Simulation summary

At the PBEsol+DMFT level, Cu_Ge in zinc metagermanate (Pnma, orthorhombic) (sublattice concentration 1/8) shows a maximum dynamically screened moment of a d shell in the paramagnetic state of 0.433 μ_B and a maximum equal-time d-shell moment of 0.976 μ_B. According to PBEsol+DMFT, a neutral Zr-on-Cr antisite in Zr2Ti2CrN5 (R3m) (40-atom cell) has a maximum dynamically screened moment of a d shell in the paramagnetic state of 2.390 μ_B and a maximum equal-time d-shell moment of 2.736 μ_B. At the PBEsol+DMFT level, an intermetallic Mg6MnGa2(10-10) slab (P-62m, hexagonal) (6.9 Å slab) (remark: not the ground state) shows a maximum dynamically screened moment of a d shell in the paramagnetic state of 3.483 μ_B and a maximum equal-time d-shell moment of 3.582 μ_B. At the PBEsol+DMFT level, InCuFe2Se4 (I-42m) shows a maximum dynamically screened moment of a d shell in the paramagnetic state of 3.805 μ_B and a maximum equal-time d-shell moment of 3.837 μ_B. At the PBEsol+DMFT level, a neutral S vacancy in Mo2SSe2Te (P-6m2) (36-atom cell) shows a maximum dynamically screened moment of a d shell in the paramagnetic state of 0.408 μ_B and a maximum equal-time d-shell moment of 1.821 μ_B. According to PBEsol+DMFT, In_i^{0} in rubidium nickel indium chloride (RbNiInCl6) (P312, trigonal) (27-atom simulation cell) has a maximum dynamically screened moment of a d shell in the paramagnetic state of 1.906 μ_B and a maximum equal-time d-shell moment of 1.934 μ_B. According to PBEsol+DMFT, Ca_Mg in magnesium cobalt phosphide (MgCo2P2) (I4/mmm, tetragonal) (sublattice concentration 1/5) has a maximum dynamically screened moment of a d shell in the paramagnetic state of 0.195 μ_B and a maximum equal-time d-shell moment of 1.345 μ_B. According to PBEsol+DMFT, Co2FeSi (Fm-3m) has a maximum dynamically screened moment of a d shell in the paramagnetic state of 2.485 μ_B and a maximum equal-time d-shell moment of 2.698 μ_B. According to PBEsol+DMFT, Ge substituting for Fe in Sr2FeNbO6 (Fm-3m) (1 in 4) has a maximum dynamically screened moment of a d shell in the paramagnetic state of 4.675 μ_B and a maximum equal-time d-shell moment of 4.706 μ_B. According to PBEsol+DMFT, intermetallic CoCu2Al2 (R3m, rhombohedral) has a maximum dynamically screened moment of a d shell in the paramagnetic state of 0.476 μ_B and a maximum equal-time d-shell moment of 1.487 μ_B. According to PBEsol+DMFT, Zn substituting for Co in Ir2CoNi (I4/mmm) (20% Zn) has a maximum dynamically screened moment of a d shell in the paramagnetic state of 0.383 μ_B and a maximum equal-time d-shell moment of 1.521 μ_B. According to PBEsol+DMFT, Fe2Ni5 (R-3m) has a maximum dynamically screened moment of a d shell in the paramagnetic state of 1.806 μ_B and a maximum equal-time d-shell moment of 2.378 μ_B. At the PBEsol+DMFT level, Zn_Al^{0} in Ti2Ir2Co2ZnAl (P-4m2, tetragonal) (32-atom simulation cell) shows a maximum dynamically screened moment of a d shell in the paramagnetic state of 0.411 μ_B and a maximum equal-time d-shell moment of 1.572 μ_B. At the PBEsol+DMFT level, v_Pd^{0} in intermetallic PtPdNi2 (P4/mmm, tetragonal) (32-atom simulation cell) shows a maximum dynamically screened moment of a d shell in the paramagnetic state of 0.425 μ_B and a maximum equal-time d-shell moment of 1.067 μ_B. According to PBEsol+DMFT, intermetallic Co3Al4 (R3m, rhombohedral) has a maximum dynamically screened moment of a d shell in the paramagnetic state of 0.697 μ_B, a maximum equal-time d-shell moment of 1.546 μ_B and a quasiparticle mass enhancement of 1.947. According to PBEsol+DMFT, Mn2IrRh2PtAl2 (P-4m2, tetragonal) has a maximum dynamically screened moment of a d shell in the paramagnetic state of 3.869 μ_B and a maximum equal-time d-shell moment of 3.985 μ_B.